Computed values

* Tl2ZrCl4IBr (space group Cm): SOGGA (remark: doubtful: it includes the strain energy of another functional's geometry) energy relative to the composition-weighted average of Tl2ZrCl4Br2 and Tl2ZrCl4I2 in their C2/m forms 1.411 meV atom⁻¹